[PBEsol at r²SCAN's lattice] sapphire (Al2O3), H at an interstitial site paired with a native O interstitial, charge +1, C1 symmetry, local vibrational mode: the highest of 4, mainly a stretch of O-H (remark: rough, as the stretch pulls hard on its neighbours): harmonic vibrational frequency (80-site supercell, single k-point) = 1899 cm⁻¹
[transition-state theory on PBE0-D3(BJ)] gas-phase reaction RuHF4 → RuF3 + HF (remark: not checked against measurements; a lower saddle may have been missed): log10[k∞(200 °C)/s⁻¹] = 6.5, log10[k∞(300 °C)/s⁻¹] = 7.8, log10[k∞(400 °C)/s⁻¹] = 8.7
[DFT (r2SCAN)] a-InGaZnO4 (cooling rate 270 K/ps), O atom (bonded to 1 In, 1 Ga and 1 Zn; 3.52 Å from the defect) at an O vacancy holding one H (charge +1; as H on metal; the missing O was bonded to 1 In, 1 Ga and 2 Zn; nearest metals Ga at 1.9 Å, Zn at 2.4 Å, Zn at 2.5 Å, In at 2.8 Å and Ga at 3.3 Å) (remark: such values missed their lab check; a learned potential made the glass): ¹⁷O quadrupole coupling C_Q (eQV_zz/h) = -4.77 MHz, asymmetry parameter η of the electric field gradient tensor = 0.86
[r²SCAN-D4/SMD//B3LYP-D4] the aqueous cleavage of the Si-N bond of Si(NHSiH3)2(OH)-NHSiH3 (a cluster model of silicon nitride) by OH⁻, 3 further explicit waters, etchant at 1 mol/L, associative path (remark: this method missed its lab check): free energy of the pre-reaction complex with respect to the isolated reactants at 25 °C = -13.0 kJ mol⁻¹, ΔG_TS1 relative to the sum of the isolated reactants (Si–O bond making, T = 25 °C) = 42.9 kJ mol⁻¹, G_rel of the 1st intermediate (adduct, T = 25 °C, referenced to separated reactants) = 19.6 kJ mol⁻¹, G_rel of the 2nd TS (H transfer, 25 °C, reference: reactants at infinite separation) = 39.6 kJ mol⁻¹, relative Gibbs energy of the adduct INT2 (25 °C, separated reactants as zero) = 42.5 kJ mol⁻¹, relative Gibbs energy of the post-reaction complex (25 °C, separated reactants as zero) = -43.2 kJ mol⁻¹
[rev-vdW-DF2//r²SCAN+rVV10] clean TiN(100), reaction RuCp2 → C10H9Ru* + H* (by C-H scission, with the H going to the surface's N; RuCp2 = bis(cyclopentadienyl)ruthenium) at a full inhibitor layer of 3-hexyne (bound by hexyne → C6H9* + ½ H2; 2.8 per nm²), less one molecule per cell,, 1.78 nm² cell (remark: not checked against measurements): E_TS relative to the separated reactants = 0.70 eV, E_TS − E_IS, with the adsorbed state as initial state (IS) = 1.47 eV, inhibitor-induced shift in transition-state energy (inhibited minus uninhibited surface, each at its best site) = 0.28 eV, reaction energy to the adsorbed products, relative to the separated reactants = 0.59 eV
[r²SCAN+rVV10] amorphous SiO2 surface with an OH density of 4.1 nm⁻², reaction O-[C4H12NSi]* + Ru(dmpd)2 → O-Ru(dmpd)* + [C4H12NSi]dmpd (Ru(dmpd)2 = bis(2,4-dimethylpentadienyl)ruthenium) at a full inhibitor layer of bis(dimethylamino)dimethylsilane (bound by SiMe2(NMe2)2 + H* → SiC4H12N* + C2H7N; 2.1 per nm²), 1.45 nm² cell (remark: a spectator ligand has slipped on or left its metal; one patch of a glass that a learned potential made; the slab has a lower form): transition-state Bader charge of the reacting O atom = -1.61 e, transition-state Bader charge of the reacting Si atom = 3.00 e, transition-state Bader charge of the reacting Ru atom = 0.79 e, transition-state Bader charge of the reacting C atom = -0.43 e
[hybrid DFT (HSE06)] C (space group Fd-3m), interstitial C next to interstitial H, in its lowest form at each charge: relaxation volume in charge state 0 = 12.5 Å3, biaxial strain coefficient of the defect formation energy ((001) plane, tensile positive), lowest value over all orientations, charge state 0 = -822 meV/%, max. slope of formation energy vs. (001) biaxial tensile strain across orientational variants of the defect, charge 0 = -294 meV/%, minimum ∂E_form/∂ε over orientations, uniaxial tension along [110] with lateral relaxation, charge state 0 = -428 meV/%, strain derivative of the defect formation energy for uniaxial stress along [110] (tensile strain positive), charge state 0, maximum over defect orientations = -143 meV/%
[DFT (PBEsol)] tetragonal La2IrIn8 (space group P4/mmm), r2SCAN structure: average Fermi velocity = 7.03 ×10⁵ m/s
[DD-r²SCAN] diamond cubic Si (space group Fd-3m), Si vacancy paired with H at an interstitial site, net spin 0 μB at charge +1 and 1 μB at charge 0: (+/0) thermodynamic transition level above the valence band edge = 0.17 eV, donor ionization energy (+/0) = 0.98 eV
[DD-PBE0 on HSE06 geometries] m-HfO2, Cu-for-Hf substitution, charge -1, spin 1, about C1 symmetry, nucleus: Cu with 6 O at 1.92 to 2.31 Å, part of the defect and with the most spin (remark: transition-metal guests' couplings missed their lab check; the ground state is unsure; much of the isotropic part may be the PAW potential's error; the orbital term is left out, and may be large): copper-63 isotropic hyperfine parameter = -284 MHz
[PBEsol ΔSCF on r²SCAN+rVV10 geometries] bare RuAl(110), F atom (bonded to Al and Ru of the surface) of reacted MoF6 (split into F5Mo (on Al and Ru) and F (on Al and Ru)), coverage 1.00 per nm² (remark: not checked against measurements; other products may be lower): F 1s core-level shift (CLS) from F bound to Mo in gas-phase MoF6 after conversion to the vacuum scale by adding the adsorbate-free surface's work function = -4.02 eV
[DFT (r2SCAN)] W at the Σ5 symmetric tilt grain boundary on the (310) plane with [001] tilt axis in fcc Cu, substituting on the most open Cu site, one solute atom per 0.81 nm² (remark: this method missed its lab check): energy change on moving the solute from a substitutional site in bulk Cu to the segregation site = -0.72 eV